First-principles data

According to r2SCAN+rVV10, the S(1 0 1) surface in Pnnm, orthorhombic has a surface energy of 0.12 J/m².

According to r2SCAN+rVV10, Ge$_2$Te in Cmcm, orthorhombic has a volume of 27.8 Å³ per atom.

According to r2SCAN+rVV10, Sc$_2$SnO$_5$ in P$\bar{1}$, triclinic has a volume of 11.6 Å³ per atom.

According to r2SCAN, Fe$_{12}$Pd$_4$N$_3$ in P4/mmm, tetragonal has an energy of formation of -0.12 eV per atom.

At the r2SCAN level, Ba$_2$InF$_7$ in P4/mbm, tetragonal shows a theoretical band gap of 6.01 eV.

According to r2SCAN+rVV10, the P$_3$O$_7$(1 0 0) surface in Pnma, orthorhombic has a surface energy of 0.17 J/m².

According to AMSET (on r2SCAN's bands), Ba4As2Te in Cc (light: 638, lifetime: 1, gap: HSE06, bands: semilocal) has a mobility of electrons in the cell of 16.4 cm²/(V s) and a mobility of holes in the cell of 20.7 cm²/(V s).

According to r2SCAN, the (10-11) surface of Mg9Nb7O24 in R3 has a surface energy of 1.27 J/m².

At the HSE06 level, SrMn$_3$O$_4$ in P$\bar{4}$3m, cubic shows an energy of formation of -2.04 eV per atom.

According to r2SCAN+rVV10, Fe$_3$CrC$_2$O$_4$F$_{12}$ in Cm, monoclinic has a volume of 12.6 Å³ per atom.

At the r2SCAN+U level, Mn$_2$O(PO$_4$) in P2$_1$/c, monoclinic shows an energy of formation of -2.31 eV per atom.

According to r2SCAN, TiSi$_3$ in Cmcm, orthorhombic has an energy of formation of -0.07 eV per atom.

At the r2SCAN level, Ir$_3$WO$_8$ in Immm, orthorhombic (remark: the magnetic order is undecided) shows a net moment of 0.10 μB per atom.

According to r2SCAN, the (01-12) surface of NaCrTe2 in P-3m1 has an ionization potential of 4.37 eV.

At the r2SCAN level, Ti$_3$C in P6$_3$/mmc, hexagonal shows a theoretical band gap of 0.00 eV.

At the r2SCAN level, BaGeIrO6 in P312 shows a density of 6.30 g/cm³ and a cohesive energy of 5.05 eV/atom.